First-principles data

Q: What does r2SCAN+rVV10 give for an O atom (bonded to H and C) of gaseous acetic acid (AcOH) (isolated molecule)?
A: The O–H bond length is 0.97 Å and the O–C bond length is 1.36 Å.

Task: estimate the r2SCAN+rVV10 result for an O atom (bonded to H and C, and to Al of the surface) of intact adsorbed MeOH on bare AlN(10-10) surface (coverage 1.08 × 10¹⁴ cm⁻²) (remark: at best metastable, as a reacted form is lower).
Answer: O–H bond length 0.97 Å, O–C bond length 1.45 Å, adsorbate–surface O–Al bond length 1.90 Å and Δz above the uppermost heavy atom of the adsorbate-free surface 1.8 Å